Simulation summary

## amorphous InGaZnO4 (cooled at 270 K/ps), O atom (bonded to 2 Ga and 1 Zn; 2.58 Å from the defect) at an O vacancy (charge 0; the missing O was bonded to 1 In, 1 Ga and 2 Zn; nearest metals Ga at 1.5 Å, In at 1.9 Å, Zn at 2.2 Å, Zn at 2.5 Å and In at 3.5 Å)
HSE06 on r2SCAN geometries results
remark: such values missed their lab check; a learned potential made the glass
¹⁷O quadrupole coupling constant (C_Q): 6.18 MHz